Relaxed structures from a DFT study of Cu substituting for Si at the Σ9 (221)[1-10] symmetric tilt grain boundary in fluorite CoSi2

They can include metastable forms and reference structures, such as a clean host or a free molecule. Learned potentials proposed many of the starting structures, and made any amorphous part.

A bicrystal and its third vector (Co84CuSi167), relaxed in r2SCAN:
252
Lattice="11.276 0 -0.0005 0 11.276 0.0075 -0.0011 0.0166 24.9831" pbc="T T T"
Si 0.955 6.166 0.239
Si 4.72 6.166 0.239
Si 8.475 6.168 0.242
Co 2.836 4.995 0.591
Co 6.596 4.992 0.595
Co 10.351 4.992 0.595
Si 0.954 3.659 0.812
Si 4.712 3.659 0.812
Si 8.471 3.658 0.815
Si 2.833 9.245 1.071
Si 6.592 9.247 1.077
Si 10.35 9.247 1.077
Co 0.954 8.098 1.354
Co 4.713 8.098 1.354
Co 8.471 8.099 1.359
Si 2.834 6.862 1.877
Si 6.593 6.862 1.879
Si 10.351 6.862 1.879
Si 0.957 1.269 1.995
Si 4.718 1.269 1.995
Si 8.475 1.268 1.998
Co 2.837 0.004 2.094
Co 6.595 0.005 2.108
Co 10.356 0.005 2.108
Si 2.836 4.386 2.741
Si 6.595 4.388 2.746
Si 10.352 4.388 2.746
Si 0.957 9.986 2.718
Si 4.714 9.986 2.718
Si 8.474 9.988 2.721
Co 0.956 3.141 3.108
Co 4.716 3.141 3.108
Co 8.474 3.141 3.112
Si 2.837 1.873 3.568
Si 6.595 1.876 3.579
Si 10.354 1.876 3.579
Si 0.956 7.498 3.614
Si 4.714 7.498 3.614
Si 8.473 7.502 3.619
Co 2.835 6.265 4.074
Co 6.594 6.268 4.076
Co 10.353 6.268 4.077
Si 2.836 10.659 4.403
Si 6.593 10.665 4.415
Si 10.355 10.665 4.415
Si 0.957 5.005 4.503
Si 4.715 5.005 4.503
Si 8.473 5.006 4.505
Co 0.958 9.41 4.883
Co 4.715 9.41 4.883
Co 8.474 9.418 4.887
Si 0.958 2.529 5.357
Si 4.714 2.529 5.357
Si 8.474 2.528 5.359
Si 2.836 8.152 5.391
Si 6.595 8.155 5.39
Si 10.353 8.155 5.39
Co 2.836 1.254 5.747
Co 6.594 1.265 5.767
Co 10.354 1.265 5.767
Si 0.957 0.004 6.218
Si 4.715 0.004 6.218
Si 8.474 0.012 6.225
Si 2.836 5.638 6.273
Si 6.594 5.637 6.272
Si 10.354 5.637 6.272
Co 0.96 4.386 6.732
Co 4.712 4.386 6.731
Co 8.474 4.385 6.729
Si 2.836 3.109 7.109
Si 6.587 3.121 7.143
Si 10.361 3.122 7.143
Si 0.957 8.757 7.1
Si 4.715 8.757 7.1
Si 8.474 8.772 7.101
Co 2.836 7.496 7.612
Co 6.598 7.507 7.605
Co 10.35 7.507 7.605
Si 2.835 0.611 7.965
Si 6.592 0.639 7.987
Si 10.354 0.64 7.988
Si 0.952 6.254 8.093
Si 4.72 6.254 8.093
Si 8.474 6.258 8.082
Co 0.952 10.636 8.409
Co 4.718 10.636 8.409
Co 8.473 10.657 8.421
Si 0.997 3.782 8.949
Si 4.676 3.782 8.949
Si 8.475 3.773 8.914
Si 2.835 9.406 8.879
Si 6.599 9.419 8.876
Si 10.347 9.419 8.876
Co 2.836 2.435 9.306
Co 6.597 2.509 9.379
Co 10.351 2.509 9.38
Si 0.948 1.253 9.725
Si 4.724 1.253 9.725
Si 8.474 1.263 9.751
Si 2.836 6.894 9.792
Si 6.597 6.944 9.776
Si 10.35 6.944 9.777
Co 0.907 5.692 10.403
Co 4.768 5.691 10.405
Co 8.475 5.652 10.383
Si 6.598 4.384 10.486
Si 10.352 4.385 10.486
Cu 2.837 4.31 10.622
Si 0.953 10.071 10.613
Si 4.713 10.071 10.613
Si 8.471 10.072 10.62
Co 2.832 8.836 11.141
Co 6.594 8.838 11.138
Co 10.346 8.838 11.139
Si 0.954 7.707 11.427
Si 4.711 7.707 11.427
Si 8.47 7.683 11.414
Si 2.833 2.031 11.645
Si 6.593 2 11.678
Si 10.348 2 11.678
Co 0.958 0.675 11.884
Co 4.713 0.675 11.885
Co 8.473 0.663 11.905
Si 2.837 10.78 12.242
Si 6.588 10.773 12.249
Si 10.362 10.773 12.25
Si 6.567 5.128 12.715
Si 10.334 5.127 12.716
Si 2.812 5.165 12.693
Co 0.921 6.313 13.087
Co 4.707 6.313 13.088
Co 8.452 6.299 13.083
Si 2.817 7.637 13.31
Si 6.587 7.64 13.307
Si 10.323 7.64 13.307
Si 0.943 2.063 13.554
Si 4.691 2.062 13.553
Si 8.455 2.055 13.569
Co 2.817 3.222 13.829
Co 6.574 3.201 13.848
Co 10.336 3.201 13.848
Si 0.937 4.446 14.365
Si 4.696 4.445 14.364
Si 8.454 4.437 14.368
Si 2.813 10.039 14.48
Si 6.573 10.039 14.485
Si 10.328 10.039 14.485
Co 0.935 0.026 14.577
Co 4.691 0.026 14.577
Co 8.451 0.025 14.601
Si 2.814 1.326 15.198
Si 6.571 1.319 15.21
Si 10.334 1.319 15.21
Si 0.935 6.919 15.238
Si 4.694 6.919 15.239
Si 8.452 6.917 15.231
Co 2.814 8.169 15.601
Co 6.573 8.166 15.6
Co 10.331 8.166 15.6
Si 2.815 3.807 16.095
Si 6.573 3.804 16.103
Si 10.333 3.804 16.103
Si 0.933 9.433 16.063
Si 4.694 9.433 16.063
Si 8.451 9.429 16.071
Co 0.938 5.037 16.565
Co 4.692 5.037 16.565
Co 8.453 5.037 16.564
Si 0.936 0.645 16.897
Si 4.693 0.646 16.897
Si 8.452 0.644 16.906
Si 2.815 6.3 16.99
Si 6.573 6.3 16.995
Si 10.332 6.3 16.995
Co 2.814 1.896 17.368
Co 6.572 1.893 17.377
Co 10.332 1.893 17.377
Si 2.814 8.785 17.848
Si 6.573 8.783 17.846
Si 10.331 8.783 17.846
Si 0.935 3.153 17.881
Si 4.693 3.153 17.881
Si 8.452 3.153 17.881
Co 0.935 10.049 18.252
Co 4.694 10.049 18.252
Co 8.452 10.046 18.259
Si 2.814 0.028 18.705
Si 6.573 0.027 18.709
Si 10.331 0.027 18.709
Si 0.933 5.674 18.758
Si 4.696 5.674 18.758
Si 8.452 5.673 18.756
Co 2.814 6.928 19.214
Co 6.574 6.929 19.218
Co 10.331 6.929 19.218
Si 2.814 2.545 19.587
Si 6.573 2.544 19.591
Si 10.331 2.544 19.591
Si 0.934 8.195 19.623
Si 4.694 8.195 19.623
Si 8.452 8.194 19.63
Co 0.934 3.806 20.096
Co 4.694 3.806 20.096
Co 8.452 3.806 20.097
Si 0.935 10.675 20.476
Si 4.694 10.675 20.476
Si 8.453 10.675 20.48
Si 2.814 5.055 20.566
Si 6.573 5.056 20.57
Si 10.332 5.056 20.57
Co 2.815 0.662 20.905
Co 6.573 0.661 20.91
Co 10.333 0.661 20.91
Si 0.936 1.894 21.367
Si 4.694 1.894 21.367
Si 8.453 1.893 21.368
Si 2.814 7.545 21.403
Si 6.573 7.545 21.405
Si 10.33 7.545 21.405
Co 0.935 8.809 21.871
Co 4.693 8.809 21.871
Co 8.452 8.81 21.877
Si 2.814 10.058 22.235
Si 6.573 10.057 22.239
Si 10.332 10.057 22.239
Si 0.935 4.379 22.262
Si 4.694 4.379 22.262
Si 8.453 4.381 22.263
Co 2.813 5.674 22.874
Co 6.57 5.675 22.88
Co 10.332 5.675 22.88
Si 0.935 6.937 22.985
Si 4.691 6.937 22.985
Si 8.451 6.937 22.989
Si 2.817 1.257 23.102
Si 6.575 1.257 23.105
Si 10.334 1.257 23.105
Co 0.938 2.493 23.626
Co 4.696 2.493 23.626
Co 8.455 2.494 23.626
Si 2.817 3.64 23.908
Si 6.576 3.64 23.909
Si 10.335 3.64 23.909
Si 0.937 9.333 24.166
Si 4.697 9.333 24.166
Si 8.455 9.332 24.171
Co 2.815 10.663 24.385
Co 6.573 10.665 24.39
Co 10.332 10.665 24.39
Si 0.936 0.562 24.745
Si 4.691 0.562 24.745
Si 8.451 0.563 24.746
